Simulation summary

With transition-state theory on optB88-vdW//r²SCAN+rVV10 (no better than guessing on published processes), we obtain for the initial uptake of tetrakis(tert-butoxo)hafnium with no inhibitor on bare Cu(111) versus 4H-SiC(0001), with one H on each top Si atom (precursor gas at 10 Pa) (remark: r2SCAN+rVV10 missed its lab check on sticking probabilities; first steps on ideal surfaces, not a film's selectivity; this approach missed its lab check on selectivity; uptake on H-terminated SiC is rough) a common logarithm of the uptake-rate ratio Cu(111)/H-terminated SiC at 150 °C of 24.9.